First-principles data

formula; case; method; remark; solution energy (from the free gas, negative if bound) [eV]
amorphous SiO2 of low density; one CO molecule, at one cell's lowest site, centred 3.31 Å from the nearest atom of the undisturbed glass, closest contact C to O 3.21 Å; r2SCAN on r2SCAN+rVV10 geometries; "not checked against measurements; the glass is a bond-switching model"; -0.12